Computed values

When the gas-phase reaction ZrCp2(NH2)2 → ZrCp2(NH2) + NH2 is calculated with a collision-limit estimate on ωB97M-V//PBE0-D3(BJ) (remark: not checked against measurements), the upper limit of log10 k∞ (k∞ in s⁻¹) at 200 °C is -18.9, the upper limit of log10 k∞ (k∞ in s⁻¹) at 300 °C is -12.5 and the upper limit of log10 k∞ (k∞ in s⁻¹) at 400 °C is -8.0.
When the gas-phase reaction Ga(acac) → Ga + acac (acac: acetylacetonato) is calculated with a collision-limit estimate on PBE0-D3(BJ) (remark: not checked against measurements), the upper limit of log10 k∞ (k∞ in s⁻¹) at 200 °C is -28.0, the upper limit of log10 k∞ (k∞ in s⁻¹) at 300 °C is -20.1 and the upper limit of log10 k∞ (k∞ in s⁻¹) at 400 °C is -14.5.
We ran a collision-limit estimate on ωB97M(2)//PBE0-D3(BJ) on the gas-phase reaction Zn(tBu)Cl → ZnCl + tBu (remark: not checked against measurements) and found that its upper limit of log10 k∞ (k∞ in s⁻¹) at 200 °C is -9.9, its upper limit of log10 k∞ (k∞ in s⁻¹) at 300 °C is -4.8 and its upper limit of log10 k∞ (k∞ in s⁻¹) at 400 °C is -1.2.
When the gas-phase reaction Pt(CO)3(CNMe) → Pt(CO)2(CNMe) + CO (CNMe: methyl isocyanide) is calculated with a collision-limit estimate on CCSD(T)//PBE0-D3(BJ) (remark: not checked against measurements; at the collision or kT/h limit), the upper limit of log10 k∞ (k∞ in s⁻¹) at 200 °C is 13.0, the upper limit of log10 k∞ (k∞ in s⁻¹) at 300 °C is 13.1 and the upper limit of log10 k∞ (k∞ in s⁻¹) at 400 °C is 13.1.
When the gas-phase reaction LaCl3(NMe3) → LaCl3 + NMe3 is calculated with a collision-limit estimate on ωB97M(2)//PBE0-D3(BJ) (remark: not checked against measurements), the upper limit of log10 k∞ (k∞ in s⁻¹) at 200 °C is 2.7, the upper limit of log10 k∞ (k∞ in s⁻¹) at 300 °C is 5.5 and the upper limit of log10 k∞ (k∞ in s⁻¹) at 400 °C is 7.5.
When the gas-phase reaction ReEt(CO)5 → Re(CO)5 + Et is calculated with a collision-limit estimate on ωB97M(2)//PBE0-D3(BJ) (remark: not checked against measurements), the upper limit of log10 k∞ (k∞ in s⁻¹) at 200 °C is -6.4, the upper limit of log10 k∞ (k∞ in s⁻¹) at 300 °C is -1.9 and the upper limit of log10 k∞ (k∞ in s⁻¹) at 400 °C is 1.2.
We ran a collision-limit estimate on ωB97M-V//PBE0-D3(BJ) on the gas-phase reaction Zr(NMe2)3(NEtMe) → Zr(NMe2)3 + NEtMe (remark: not checked against measurements) and found that its upper limit of log10 k∞ (k∞ in s⁻¹) at 200 °C is -21.2, its upper limit of log10 k∞ (k∞ in s⁻¹) at 300 °C is -14.0 and its upper limit of log10 k∞ (k∞ in s⁻¹) at 400 °C is -9.0.
We ran a collision-limit estimate on r²SCAN-D4//PBE0-D3(BJ) on the gas-phase reaction YCl2(OH) → YCl2 + OH (remark: not checked against measurements) and found that its upper limit of log10 k∞ (k∞ in s⁻¹) at 200 °C is -40.9, its upper limit of log10 k∞ (k∞ in s⁻¹) at 300 °C is -30.7 and its upper limit of log10 k∞ (k∞ in s⁻¹) at 400 °C is -23.6.
When the gas-phase reaction NbF4(NHtBu) → NbF4 + NHtBu is calculated with a collision-limit estimate on PBE0-D3(BJ) (remark: not checked against measurements), the upper limit of log10 k∞ (k∞ in s⁻¹) at 200 °C is -14.5, the upper limit of log10 k∞ (k∞ in s⁻¹) at 300 °C is -8.5 and the upper limit of log10 k∞ (k∞ in s⁻¹) at 400 °C is -4.2.
When the gas-phase reaction MoO2Cl2(OH2) → MoO2Cl2 + H2O is calculated with a collision-limit estimate on r²SCAN-D4//PBE0-D3(BJ) (remark: not checked against measurements; at the collision or kT/h limit), the upper limit of log10 k∞ (k∞ in s⁻¹) at 200 °C is 13.0.
When the gas-phase reaction Nb(NtBu)(OMe)3 → Nb(NtBu)(OMe)2 + OMe is calculated with a collision-limit estimate on ωB97M-V//PBE0-D3(BJ) (remark: not checked against measurements), the upper limit of log10 k∞ (k∞ in s⁻¹) at 200 °C is -27.7, the upper limit of log10 k∞ (k∞ in s⁻¹) at 300 °C is -19.3 and the upper limit of log10 k∞ (k∞ in s⁻¹) at 400 °C is -13.4.
We ran a collision-limit estimate on CCSD(T)//PBE0-D3(BJ) on the gas-phase reaction InMe2(Me-amd) → InMe(Me-amd) + Me (Me-amd: N,N'-dimethylacetamidinato) (remark: not checked against measurements) and found that its upper limit of log10 k∞ (k∞ in s⁻¹) at 200 °C is -11.7, its upper limit of log10 k∞ (k∞ in s⁻¹) at 300 °C is -6.4 and its upper limit of log10 k∞ (k∞ in s⁻¹) at 400 °C is -2.7.
We ran a collision-limit estimate on ωB97M(2)//PBE0-D3(BJ) on the gas-phase reaction TeH(NEt2) → TeH + NEt2 (remark: not checked against measurements; spin-orbit coupling is treated only roughly) and found that its upper limit of log10 k∞ (k∞ in s⁻¹) at 200 °C is -0.9, its upper limit of log10 k∞ (k∞ in s⁻¹) at 300 °C is 2.3 and its upper limit of log10 k∞ (k∞ in s⁻¹) at 400 °C is 4.5.
We ran a collision-limit estimate on CCSD(T)//PBE0-D3(BJ) on the gas-phase reaction WBr2 → WBr + Br (remark: not checked against measurements; a ground state's spin is unsure) and found that its upper limit of log10 k∞ (k∞ in s⁻¹) at 200 °C is -25.8, its upper limit of log10 k∞ (k∞ in s⁻¹) at 300 °C is -18.6 and its upper limit of log10 k∞ (k∞ in s⁻¹) at 400 °C is -13.5.
We ran a collision-limit estimate on CCSD(T)//PBE0-D3(BJ) on the gas-phase reaction GaCl2(OiPr) → GaCl(OiPr) + Cl (remark: not checked against measurements) and found that its upper limit of log10 k∞ (k∞ in s⁻¹) at 200 °C is -28.8, its upper limit of log10 k∞ (k∞ in s⁻¹) at 300 °C is -20.9 and its upper limit of log10 k∞ (k∞ in s⁻¹) at 400 °C is -15.3.
When the gas-phase reaction Mo(NEt2)5 → Mo(NEt2)4 + NEt2 is calculated with a collision-limit estimate on PBE0-D3(BJ) (remark: not checked against measurements; at the collision or kT/h limit), the upper limit of log10 k∞ (k∞ in s⁻¹) at 300 °C is 13.1 and the upper limit of log10 k∞ (k∞ in s⁻¹) at 400 °C is 13.1.
We ran a collision-limit estimate on CCSD(T)//PBE0-D3(BJ) on the gas-phase reaction WOI4 → WOI3 + I (remark: not checked against measurements) and found that its upper limit of log10 k∞ (k∞ in s⁻¹) at 200 °C is 5.1, its upper limit of log10 k∞ (k∞ in s⁻¹) at 300 °C is 7.3 and its upper limit of log10 k∞ (k∞ in s⁻¹) at 400 °C is 8.8.
We ran a collision-limit estimate on CCSD(T)//PBE0-D3(BJ) on the gas-phase reaction [AlH2(SMe)]2 → 2 AlH2(SMe) (remark: not checked against measurements) and found that its upper limit of log10 k∞ (k∞ in s⁻¹) at 200 °C is -0.5, its upper limit of log10 k∞ (k∞ in s⁻¹) at 300 °C is 3.0 and its upper limit of log10 k∞ (k∞ in s⁻¹) at 400 °C is 5.4.
When the gas-phase reaction AuMe3(C2H4) → AuMe3 + C2H4 is calculated with a collision-limit estimate on ωB97M-V//PBE0-D3(BJ) (remark: not checked against measurements), the upper limit of log10 k∞ (k∞ in s⁻¹) at 200 °C is 10.5, the upper limit of log10 k∞ (k∞ in s⁻¹) at 300 °C is 11.9 and the upper limit of log10 k∞ (k∞ in s⁻¹) at 400 °C is 12.9.
When the gas-phase reaction [AlEtCl2]2 → 2 AlEtCl2 is calculated with a collision-limit estimate on CCSD(T)//PBE0-D3(BJ) (remark: not checked against measurements), the upper limit of log10 k∞ (k∞ in s⁻¹) at 200 °C is 5.8, the upper limit of log10 k∞ (k∞ in s⁻¹) at 300 °C is 8.3 and the upper limit of log10 k∞ (k∞ in s⁻¹) at 400 °C is 10.0.
When the gas-phase reaction Si(SiH3)(OMe)3 → Si(OMe)3 + SiH3 is calculated with a collision-limit estimate on PBE0-D3(BJ) (remark: not checked against measurements), the upper limit of log10 k∞ (k∞ in s⁻¹) at 200 °C is -17.4, the upper limit of log10 k∞ (k∞ in s⁻¹) at 300 °C is -11.2 and the upper limit of log10 k∞ (k∞ in s⁻¹) at 400 °C is -6.9.
When the gas-phase reaction Cu(Me-amd) → Cu + Me-amd (Me-amd: N,N'-dimethylacetamidinato) is calculated with a collision-limit estimate on ωB97M(2)//PBE0-D3(BJ) (remark: not checked against measurements), the upper limit of log10 k∞ (k∞ in s⁻¹) at 200 °C is -13.7, the upper limit of log10 k∞ (k∞ in s⁻¹) at 300 °C is -8.5 and the upper limit of log10 k∞ (k∞ in s⁻¹) at 400 °C is -4.8.
We ran a collision-limit estimate on ωB97M-V//PBE0-D3(BJ) on the gas-phase reaction MnCp(CO)2(PEt3) → MnCp(CO)2 + PEt3 (remark: not checked against measurements; unsure, as CCSD(T) disagrees; a ground state's spin is unsure) and found that its upper limit of log10 k∞ (k∞ in s⁻¹) at 200 °C is 0.0, its upper limit of log10 k∞ (k∞ in s⁻¹) at 300 °C is 3.8 and its upper limit of log10 k∞ (k∞ in s⁻¹) at 400 °C is 6.5.
When the gas-phase reaction Si(NMe2)3 → Si(NMe2)2 + NMe2 is calculated with a collision-limit estimate on CCSD(T)//PBE0-D3(BJ) (remark: not checked against measurements), the upper limit of log10 k∞ (k∞ in s⁻¹) at 200 °C is -2.7, the upper limit of log10 k∞ (k∞ in s⁻¹) at 300 °C is 1.1 and the upper limit of log10 k∞ (k∞ in s⁻¹) at 400 °C is 3.7.